First-principles data

- amorphous SiO2 surface with an OH density of 4.1 nm⁻², reaction O-H* + SiHCl3 → O-SiHCl2* + HCl, 1.45 nm² cell: r²SCAN+rVV10 (remark: one patch of a glass that a learned potential made; the reference surface relaxed to a lower form; the slab has a lower form) final-state (FS) bond length of the new Si–O bond 1.60 Å
- Si(110), with one F on each top Si atom, etch step (*Si)(*SiF)2SiF + H2O(g) + H2O(g) → (*Si)(*SiF)2Si(OH) + HF(g) + H2O(g) (H2O replacing F, with a second H2O as the proton's relay), 1.25 nm² cell: r²SCAN+rVV10 equilibrium length of the product's new Si-O bond 1.64 Å